Calculated properties

Ge1 O6 Si2 [C2/c, No. 15]; r2SCAN; hole effective mass mh* at 9° from the (100) normal 2.1 mₑ; b-axis hole mass mh,b 4.3 mₑ; hole mass 9° off the c-axis 5.2 mₑ
Nb5 Ni1 Ru6 [Immm, No. 71]; r2SCAN; real part of the dielectric constant at a wavelength of 633 nm 12; dielectric loss factor ε″ at 633 nm wavelength 38
chromium(V) fluoride (CrF5) [C2/c, No. 15]; r²SCAN+U+rVV10; zz component of the Cr electric-field-gradient tensor in its principal axis system -12.0 ×10²¹ V/m²; quadrupole asymmetry parameter for chromium 0.23; Cr NQCC (absolute value) 43.5 MHz; highest Cr NQR frequency 21.9 MHz
Fe2 Ir1 Ti1 [F-43m, No. 216]; r2SCAN; ΔEf -0.43 eV atom⁻¹
Ga13 Ru2 [P-1, No. 2]; r2SCAN; NN Ru–Ga separation 2.44 angstrom; dNN(Ga–Ga) 2.55 angstrom
N1 S4 Se3 Y8 [R-3m, No. 166]; r2SCAN; interband part of Im ε(ω) at a photon energy of 3 eV 2.0; interband part of Im ε(ω) at a photon energy of 5 eV 5.3
TaPd2Pt8 [C2/m]; r2SCAN; C44 111 GPa; C55 66.5 GPa; C66 105 GPa; C15 -17.6 GPa; C25 5.0 GPa; C35 11.3 GPa
vanadium diphosphide (VP2) [C2/m, No. 12]; r2SCAN; compression modulus 160 GPa